According to r²SCAN+U, Li2V3Si3O10 [C2/c] has a nearest neighbours (Si–O) of 1.60 Å, a nearest neighbours (Li–O) of 1.93 Å and a nearest neighbours (V–O) of 2.11 Å.
At the r²SCAN+U level, CdAlCrO4 [P4_122] shows a mean Bader charge (Cd) of 1.27 e, a mean Bader charge (Al) of 2.58 e, a mean Bader charge (Cr) of 1.85 e and a mean Bader charge (O) of -1.43 e.
At the r²SCAN level, ZrTiPdAg [P4mm] shows a quadrupole coupling size (Ti) of 9.46 MHz, a highest NQR line (Ti) of 2.03 MHz, a field gradient Vzz (Pd) of -8.30 ×10²¹ V/m², a field gradient's asymmetry (Pd) of 0.00, a quadrupole coupling size (Pd) of 132 MHz and a highest NQR line (Pd) of 39.7 MHz.
According to r²SCAN, Sc4GaSnN [Cmcm] has a mean Bader charge (Sc) of 1.54 e, a mean Bader charge (Ga) of -2.10 e, a mean Bader charge (Sn) of -2.07 e and a mean Bader charge (N) of -1.98 e.
At the r²SCAN level, LuCu6O8 [Fm-3m] shows a states at the Fermi level per eV per atom of its element (Lu 5d) of 0.005, a states at the Fermi level per eV per atom of its element (Lu 4f) of 0.003, a states at the Fermi level per eV per atom of its element (Cu 3d) of 0.10 and a states at the Fermi level per eV per atom of its element (O 2p) of 0.087.
According to r²SCAN, Au5SnSb2 [P2_1/m] has a formation energy of -0.01 eV per atom.
At the r²SCAN level, YFeC [P42/mmc] shows an electrons per atom (filled shells, Y 4d) of 2.0, an electrons per atom (filled shells, Fe 3d) of 6.6, a band centre from the Fermi level (filled shells, Fe 3d) of -1.77 eV, an electrons per atom (filled shells, C 2p) of 3.5 and a band centre from the Fermi level (filled shells, C 2p) of -2.49 eV.
According to r²SCAN shifted to the HSE06 gap+SOC, PbSnCl4 [P2_1/c] has a refractive index at long wavelengths of 2.19, an electronic permittivity of 4.80, a refractive index at 589 nm of 2.32, a birefringence at long wavelengths of 0.003, a birefringence at 589 nm of 0.007 and an onset of direct absorption at 1 per μm of 2.90 eV.